Calculated properties

## BaBiO6SrTa (Cm)
GW (G₀W₀@HSE06) results
calculated smallest direct gap: 4.011 eV

## AgKTe (P63/mmc)
r2SCANh results
calculated smallest direct gap: 1.369 eV

## BaO4Se (I41/amd), in the SrSeO4 lattice
evGW@r2SCAN results
calculated smallest direct gap: 8.522 eV

## BiCl6KMg (P312)
r2SCAN+D3(BJ)-ATM results
calculated smallest direct gap: 4.473 eV

## B2O9S2 (C2)
LDA results
calculated smallest direct gap: 7.105 eV

## CdCl3 (C2)
HSE06 results
calculated smallest direct gap: 4.361 eV

## Ca2MoO5 (C2), at 3 GPa
PBEsol results
calculated smallest direct gap: 3.128 eV

## PbCl4 (C2/c), at 4.5 GPa
N12 results
calculated smallest direct gap: 1.352 eV

## NbTe2IBr (P-1)
r2SCAN+D3(BJ) results
calculated smallest direct gap: 0.515 eV

## tetragonal SrC2 (I4/mmm), -0.5% biaxial strain in the (100) plane
PBEsol results
calculated smallest direct gap: 2.256 eV

## CaIn2P2 (R-3m), in the SrIn2P2 lattice
r2SCANh results
calculated smallest direct gap: 1.015 eV

## Bi2O2Se (I4/mmm), -3% biaxial strain in the (110) plane
PBEsol+D3 results
calculated smallest direct gap: 1.298 eV